First-principles data

When a surface Y atom (bonded to 5 O, and to O of the adsorbate; 0.8 Å below the adsorbate-free surface's top heavy atom; one of 2 alike) beside reacted EtOH (split into C2H5O (on Y) and H (on O)) on bare bixbyite Y2O3(111) (coverage 0.52 per nm²) is calculated with r2SCAN ΔSCF on r2SCAN+rVV10 geometries (remark: its lab check passed, but had no case like this; other products may be lower; less sure for a transition metal in a compound), the core-level Y 3d5/2 binding-energy shift (relative to the substrate's own line) is 0.30 eV, the initial-state part of the Y 3d5/2 shift (relative to the substrate's own line) is 0.14 eV and the final-state (screening) part of the Y 3d5/2 shift (relative to the substrate's own line) is 0.16 eV.